At the r²SCAN+rVV10 level, a rearranged configuration of clean monoclinic HfO2(001) after HCl adsorption at 5.7 molecules/nm² (1.05 nm² supercell) (remark: a rebuilt layer, which a real surface needn't reach; from a provisional projection) shows a mean ICOHP per Cl–Hf bond, added Cl with 2 Hf neighbours of -3.05 eV and an average Cl–Hf ICOBI of added Cl atoms coordinated to 2 Hf of 0.45.